DFT results

HISS predicts that a C dangling bond (backed by three Si) near the interface of SiO2 on the polar faces of 4H-SiC (0.8 Å into the 4H-SiC from interface 2, the C face, (000-1), of 4H-SiC against SiO2, total charge 0, reaction: among the atoms of C• + HCl, a step that breaks Cl-H and forms Si-Cl and O-H) (remark: one path at one site in one model; not checked against measurements) has an energy of the initial state relative to the neutral dangling bond alone and HCl in the gas of 0.27 eV, an energy of the final state relative to the neutral dangling bond alone and HCl in the gas of 1.58 eV and a reaction energy from separated reactants to separated products of 2.87 eV.